Calculated properties

When an F atom (bonded to Mo; F-Mo 1.85 Å) of intact adsorbed MoF6 on clean α-Al<sub>2</sub>O<sub>3</sub>(0001) (adsorption density 0.73 nm⁻²) is calculated with r²SCAN ΔSCF on r²SCAN+rVV10 geometries (remark: not checked against measurements; partly dissociated, with a bond stretched by over 18%; at best metastable, as a reacted form is lower; a bond of the surface opens), the F 1s initial-state shift vs. Mo-bound F in MoF<sub>6</sub>(g) is -1.77 eV. We ran r²SCAN ΔSCF on r²SCAN+rVV10 geometries on an F atom (bonded to C, and to Si of the surface) of intact adsorbed CH3F on unpassivated silicon (100) in the p(2×2) tilted-dimer structure (adsorption density 0.85 nm⁻²) (remark: not checked against measurements) and found that its F 1s initial-state shift vs. C-bound F in CH<sub>3</sub>F(g) is 3.05 eV.